Calculated properties

SiGeSeTe monolayer of the SnS structure type whose top side carries Si and Se and whose bottom side carries Ge and Te, uniform polarization reversal at fixed lattice, s is the path length over all atoms
functional: r2SCAN+rVV10
remark: not checked against measurements
metal off-centering along the armchair direction at s = 0.19 Å: 0.46 Å
metal off-centering along the armchair direction at s = 0.43 Å: 0.29 Å
metal off-centering along the armchair direction at s = 0.61 Å: 0.15 Å
metal off-centering along the armchair direction at s = 0.83 Å: 0.05 Å
metal off-centering along the armchair direction at s = 1.04 Å: -0.11 Å
metal off-centering along the armchair direction at s = 1.24 Å: -0.26 Å